Computed values

a cluster of 6 W atoms on a WSe2 monolayer (lowest-energy isomer identified, without surface reaction) was studied in HSE06+D3(BJ)//r2SCAN+rVV10 (remark: the same calculation in r2SCAN+rVV10 missed its lab check; rests on an intact structure that is metastable against reacting with the surface), where its energy released per atom when isolated adatoms aggregate into the cluster (positive if exothermic) equals 3.39 eV and its E_4 + E_2 − EN (adsorbed clusters, N the total number of atoms) equals 6.48 eV.

Within r2SCAN+rVV10, Ni6 cluster adsorbed on the bare (100) surface of distorted cubic TaN (lowest-energy isomer identified, without surface reaction) (remark: this method missed its lab check; rests on an intact structure that is metastable against reacting with the surface; the slab's magnetism may be an artefact; a soft, vacancy-free slab, unlike the real crystal; the flat form isn't level) is found to have an energy released per atom when isolated adatoms aggregate into the cluster (positive if exothermic) of 0.75 eV, an adatom detachment energy (one atom, final state an isolated adatom) of 1.10 eV, an E_f/atom, referenced to the bulk metal of 0.93 eV, a mean adsorption energy per atom relative to free atoms (positive = exothermic) of 3.92 eV, an E_4 + E_2 − EN (adsorbed clusters, N the total number of atoms) of 1.04 eV and an E_3 + E_3 − EN (adsorbed clusters, N the total number of atoms) of 1.10 eV.

the clean MgO(100) surface with an adsorbed In_4 cluster (lowest-energy isomer identified, without surface reaction) was studied in rev-vdW-DF2 (remark: the same calculation in r2SCAN+rVV10 missed its lab check), where its energy released per atom when isolated adatoms aggregate into the cluster (positive if exothermic) equals 1.06 eV, its adatom detachment energy (one atom, final state an isolated adatom) equals 1.98 eV, its mean adsorption energy per atom relative to free atoms (positive = exothermic) equals 1.77 eV and its E_2 + E_2 − EN (adsorbed clusters, N the total number of atoms) equals 1.88 eV.

Cu3 cluster on H-terminated Si(110) (one H per top Si atom) (lowest-energy isomer identified, without surface reaction) was studied in r2SCAN+rVV10 (remark: this method missed its lab check; rests on an intact structure that is metastable against reacting with the surface), where its energy released per atom when isolated adatoms aggregate into the cluster (positive if exothermic) equals 0.39 eV, its adatom detachment energy (one atom, final state an isolated adatom) equals 0.65 eV, its E_f/atom, referenced to the bulk metal equals 1.96 eV and its mean adsorption energy per atom relative to free atoms (positive = exothermic) equals 2.18 eV.

Within r2SCAN+rVV10, Ta_3/Ge(100)-p(2×2), clean, asymmetric dimers (lowest-energy configuration found, surface reaction allowed) (remark: this method missed its lab check; may include a change of the surface itself; an atom lies within the surface; it reacts with the surface, and a lower structure may well be missing) is found to have an energy released per atom when isolated adatoms aggregate into the cluster (positive if exothermic) of 0.51 eV, an E_f/atom, referenced to the bulk metal of 1.01 eV and a mean adsorption energy per atom relative to free atoms (positive = exothermic) of 7.30 eV.

Within HSE06+D3(BJ)//r2SCAN+rVV10, a cluster of 2 Fe atoms on a MoS2 monolayer (lowest-energy isomer identified, without surface reaction) (remark: the same calculation in r2SCAN+rVV10 missed its lab check; rests on an intact structure that is metastable against reacting with the surface) is found to have an energy released per atom when isolated adatoms aggregate into the cluster (positive if exothermic) of 0.21 eV, an adatom detachment energy (one atom, final state an isolated adatom) of 0.43 eV and a mean adsorption energy per atom relative to free atoms (positive = exothermic) of 1.40 eV.

the Mo_6 cluster on α-Al2O3(0001) hydroxylated with 15.3 bridging OH per nm² (lowest-energy isomer identified, without surface reaction) was studied in HSE06+D3(BJ)//r2SCAN+rVV10 (remark: the same calculation in r2SCAN+rVV10 missed its lab check; rests on an intact structure that is metastable against reacting with the surface), where its energy released per atom when isolated adatoms aggregate into the cluster (positive if exothermic) equals 2.13 eV, its mean adsorption energy per atom relative to free atoms (positive = exothermic) equals 2.88 eV and its E_4 + E_2 − EN (adsorbed clusters, N the total number of atoms) equals 3.78 eV.

the clean IrO2(110) surface with an adsorbed Ir_6 cluster (lowest-energy isomer identified, without surface reaction) was studied in RPBE (remark: the same calculation in r2SCAN+rVV10 missed its lab check; may include a change of the surface itself; the thin slab distorts), where its energy released per atom when isolated adatoms aggregate into the cluster (positive if exothermic) equals 1.64 eV, its adatom detachment energy (one atom, final state an isolated adatom) equals 1.30 eV, its E_f/atom, referenced to the bulk metal equals 1.44 eV, its mean adsorption energy per atom relative to free atoms (positive = exothermic) equals 5.09 eV, its E_4 + E_2 − EN (adsorbed clusters, N the total number of atoms) equals 1.98 eV and its E_3 + E_3 − EN (adsorbed clusters, N the total number of atoms) equals 2.96 eV.

Within PBEsol, a cluster of 6 Ag atoms on a WS2 monolayer (lowest-energy isomer identified, without surface reaction) (remark: the same calculation in r2SCAN+rVV10 missed its lab check) is found to have an energy released per atom when isolated adatoms aggregate into the cluster (positive if exothermic) of 1.22 eV, an adatom detachment energy (one atom, final state an isolated adatom) of 2.10 eV, an E_f/atom, referenced to the bulk metal of 1.20 eV, a mean adsorption energy per atom relative to free atoms (positive = exothermic) of 1.89 eV, an E_4 + E_2 − EN (adsorbed clusters, N the total number of atoms) of 2.23 eV and an E_3 + E_3 − EN (adsorbed clusters, N the total number of atoms) of 2.54 eV.

a 5-atom Ag cluster on graphene (lowest form found, unreacted with the surface) was studied in r2SCAN+rVV10 (remark: this method missed its lab check; the program warned about an electronic state), where its energy released per atom when isolated adatoms aggregate into the cluster (positive if exothermic) equals 1.30 eV, its adatom detachment energy (one atom, final state an isolated adatom) equals 1.74 eV, its E_f/atom, referenced to the bulk metal equals 1.59 eV, its mean adsorption energy per atom relative to free atoms (positive = exothermic) equals 1.58 eV and its E_3 + E_2 − EN (adsorbed clusters, N the total number of atoms) equals 1.71 eV.

a 6-atom copper cluster on the bare (001) face of β-Mo2N (lowest-energy isomer identified, without surface reaction) was studied in PBEsol (remark: the same calculation in r2SCAN+rVV10 missed its lab check; the flat form isn't level), where its energy released per atom when isolated adatoms aggregate into the cluster (positive if exothermic) equals 0.10 eV, its adatom detachment energy (one atom, final state an isolated adatom) equals 0.02 eV, its E_f/atom, referenced to the bulk metal equals 0.35 eV, its mean adsorption energy per atom relative to free atoms (positive = exothermic) equals 3.73 eV, its E_4 + E_2 − EN (adsorbed clusters, N the total number of atoms) equals 0.92 eV and its E_3 + E_3 − EN (adsorbed clusters, N the total number of atoms) equals 0.63 eV.

a cluster of 2 Rh atoms on a MoSe2 monolayer (lowest-energy isomer identified, without surface reaction) was studied in PBEsol (remark: the same calculation in r2SCAN+rVV10 missed its lab check; rests on an intact structure that is metastable against reacting with the surface), where its energy released per atom when isolated adatoms aggregate into the cluster (positive if exothermic) equals 0.30 eV, its adatom detachment energy (one atom, final state an isolated adatom) equals 0.60 eV, its E_f/atom, referenced to the bulk metal equals 2.84 eV and its mean adsorption energy per atom relative to free atoms (positive = exothermic) equals 3.84 eV.

Within PBEsol, Al5 cluster on Ta(110) (lowest-energy isomer identified, without surface reaction) (remark: the same calculation in r2SCAN+rVV10 missed its lab check) is found to have an energy released per atom when isolated adatoms aggregate into the cluster (positive if exothermic) of 0.39 eV, an adatom detachment energy (one atom, final state an isolated adatom) of 0.52 eV, an E_f/atom, referenced to the bulk metal of -0.46 eV, a mean adsorption energy per atom relative to free atoms (positive = exothermic) of 4.27 eV and an E_3 + E_2 − EN (adsorbed clusters, N the total number of atoms) of 0.74 eV.

Within rev-vdW-DF2, a cluster of 6 molybdenum atoms on the (101) face of α-cristobalite SiO2 bearing 4.9 silicon-hydrogen bonds per square nanometer (lowest-energy isomer identified, without surface reaction) (remark: the same calculation in r2SCAN+rVV10 missed its lab check; rests on an intact structure that is metastable against reacting with the surface) is found to have an energy released per atom when isolated adatoms aggregate into the cluster (positive if exothermic) of 3.52 eV, an adatom detachment energy (one atom, final state an isolated adatom) of 4.12 eV, an E_f/atom, referenced to the bulk metal of 3.03 eV, a mean adsorption energy per atom relative to free atoms (positive = exothermic) of 3.73 eV and an E_4 + E_2 − EN (adsorbed clusters, N the total number of atoms) of 4.60 eV.

a 3-atom Pt cluster on bare WC(0001), ending in W (lowest form found, unreacted with the surface) was studied in r2SCAN+rVV10 (remark: this method missed its lab check), where its energy released per atom when isolated adatoms aggregate into the cluster (positive if exothermic) equals 0.08 eV, its adatom detachment energy (one atom, final state an isolated adatom) equals 0.21 eV, its E_f/atom, referenced to the bulk metal equals -0.68 eV and its mean adsorption energy per atom relative to free atoms (positive = exothermic) equals 6.79 eV.

Within HSE06+D3(BJ)//r2SCAN+rVV10, Ru_4 on monolayer h-BN (lowest-energy isomer identified, without surface reaction) (remark: the same calculation in r2SCAN+rVV10 missed its lab check; the program warned about an electronic state) is found to have an energy released per atom when isolated adatoms aggregate into the cluster (positive if exothermic) of 1.65 eV, a mean adsorption energy per atom relative to free atoms (positive = exothermic) of 2.42 eV and an E_2 + E_2 − EN (adsorbed clusters, N the total number of atoms) of 3.70 eV.